Computed values

compound  system  functional  remark  result
the gas-phase reaction Se(SiH3)Cl → SeCl + SiH3  -  PBE0-D3(BJ)  -  bond dissociation enthalpy, ΔH_298 288.1 kJ mol⁻¹; entropy of reaction, ΔS_rxn (T = 298 K, P = 1 bar) 141 J/(mol K)
ZrCl4 adsorbed at the bare (0001) face of β-Si3N4  coverage 0.67 per nm², intact  HSE06-D3//r²SCAN+rVV10  not checked against measurements; the surface is metastable, as it has a lower form  adsorption energy (negative if bound) -6.43 eV